DFT results

At the r²SCAN level, S diffusion along the Σ17 (410)[001] symmetric tilt grain boundary in fcc Cu (remark: this method missed its lab check) shows a diffusion barrier of the S_CuV_Cu pair along [001] of 0.85 eV, a diffusion barrier of the S_CuV_Cu pair along [1-40] of 1.37 eV and an E_m(S_i) along [001], interstitial or interstitialcy of 0.41 eV.